| compound | space group | case | functional | formation enthalpy [eV] |
|---|---|---|---|---|
| triclinic SrAg2SiSSe3 | #1 | neutral selenium vacancy (site 3 of 3), 32-atom supercell, referenced to the pure elements | DFT-r2SCAN | 2.13 |
| IrRh | R-3m | neutral Ir vacancy, 32-atom cell, Rh-rich | PET-MAD-S 1.6 (machine-learned potential) | 1.92 |